Simulation summary

- YCo(CN)6 in P63/mmc, (10-10) surface, ending in 2 N over Y, from the bulk band edges: HSE06 conduction band minimum below the vacuum level 2.81 eV
- HgNa$_{4}$P$_{2}$ in #166, vacant P site, growth conditions giving the lowest defect formation energy: r²SCAN+rVV10 with HSE06 band edges formation energy for E$_{F}$ in the middle of the band gap 1.01 eV
- monoclinic ZrO2 in P21/c, Hf on Zr's site next to N on O's site: HSE06 (remark: Hf_Zr–N_O(+5) may not be converged) M$_{tot}$ (q = +5) 0 μ_B
- Sc5Rh4Si10 in P4/mbm, (110) surface, ending in half a plane of Sc over 2 Si: r2SCAN mean in-plane tensile surface stress 1.4 N/m
- RbGdTe4 in P4/nbm, (001) surface, ending in half a plane of Rb over 2 Te: r²SCAN+rVV10 (remark: The ionisation energy lies outside the usual range, so it may be wrong) E$_{surf}$ 0.37 J m-2
- orthorhombic GeNi, isolated Al impurity: r2SCAN (remark: it replaces Ge; with a chemical potential of -0.23 eV for the replaced atom) solution energy referenced to the solute's elemental chemical potential -0.68 eV
- AgCuF$_{6}$In(0 0 1) surface in #15, half a layer of Ag termination above F: r2SCAN E$_{surf}$ 0.28 J m-2
- InP, S–Sn complex (S$_\text{P}$–Sn$_\text{In}$): HSE06 complex binding energy (energy cost of separating the pair) for E$_{F}$ at the VBM -0.57 eV, complex binding energy (energy cost of separating the pair) for E$_{F}$ at midgap -0.57 eV, complex binding energy (energy cost of separating the pair) for E$_{F}$ at the CBM -0.08 eV, complex binding energy (energy cost of separating the pair) for neutral pair from neutral constituents -0.08 eV